Simulation summary

A neutral Ag vacancy (next to 2 Ag, 3 Hf and 6 Zn) in HfAgZn (P-62m) (27-atom cell, from the pure elements) was studied in DFT-PBEsol, where its ΔEf equals 1.17 eV.

A Hf_Ti center in Al5RuTi (P4/mmm, tetragonal) (1 in 4) was studied in hybrid DFT (HSE06), where its density of states N(E) averaged over approximately EF ± 0.4 eV equals 0.313 states/eV per atom.

Hf substituting for Ta (site 3 of 3) in Ta3WO6 (R3) (1 in 12) was studied in DFT (LDA) (remark: doubtful: it includes the strain energy of another functional's geometry), where its substitution energy equals -1.68 eV.

Ni4PdCo2Fe (P-4m2, tetragonal) was studied in DFT (r2SCAN), where its a-axis lattice constant equals 3.617 Å and its cell length c equals 6.964 Å.

ZnCd2MgTe4 (Cm, monoclinic) was studied in optPBE-vdW, where its theoretical energy band gap equals 0.93 eV.

Within r²SCAN+SOC, VMoC (Pca21) is found to have a density of states N(E) averaged over approximately EF ± 0.4 eV of 0.535 states/eV per atom.

gallium(III) arsenate(1 1 0) surface (C222_1, orthorhombic) (5.0 Å film) was studied in hybrid DFT (HSE06), where its E_surf equals 0.46 J/m².

Within HSE12, Te substituting for I in Ac3O4I (P4/mmm) (1 in 4) is found to have a theoretical widest band gap in the vicinity of the Fermi level of 3.453 eV, a theoretical highest occupied to lowest unoccupied eigenvalue gap of 0.000 eV, a M_tot per cell of 1 Bohr magnetons and a largest on-site spin moment of 0.720 Bohr magnetons.

Within DFT (r2SCAN), a neutral Mg_Al center in AlAgAu4Mg2 (R-3m, rhombohedral) (32-atom cell) is found to have a mean outward relaxation of the nearest neighbours around the defect of 0.065 Å and a displacement d_max of the most displaced host atom of 0.096 Å.

A Hf_Sc center (3-fold site) in Sc3P (Pnma, orthorhombic) (1 in 24) was studied in hybrid DFT (HSE06), where its density of states N(E) averaged over approximately EF ± 0.4 eV equals 0.542 states/eV per atom.

Within DFT (r2SCAN), BiNbTi5Zr (Amm2, orthorhombic) (remark: doubtful: the cell and its end members may not have kept one structure) is found to have an excess enthalpy over a mechanical mixture of Amm2 Ti6NbBi and Amm2 Zr6NbBi of 5.089 meV/atom.

alpha′-digallium trisulfide (Cc, monoclinic) was studied in hybrid DFT (HSE06), where its theoretical widest band gap in the vicinity of the Fermi level equals 2.992 eV and its theoretical highest occupied to lowest unoccupied eigenvalue gap equals 2.992 eV. In experiments on it, the band gap is 3.2 eV.

Within HSE03, Zn3Hg2Se4Te(0 1 0) surface (R3m, rhombohedral) (8.4 Å film) (remark: doubtful: it includes the strain energy of another functional's geometry) is found to have an E_surf of 0.19 J/m².

AlInSe2(0 0 1) surface (C2/c, monoclinic) (22.1 Å film) was studied in HSEsol, where its VBM depth below vacuum equals 5.19 eV.

Within DFT (r2SCAN), LaCa6Te8 (I4/mmm, tetragonal) is found to have a density of states N(E) averaged over approximately EF ± 0.4 eV of 0.390 states/eV per atom.

Within r²SCAN+SOC, a S_Se center in Nb5Se4 (I4/m, tetragonal) (1 in 12) (remark: doubtful: it includes the strain energy of another functional's geometry) is found to have a substitution energy of -0.50 eV.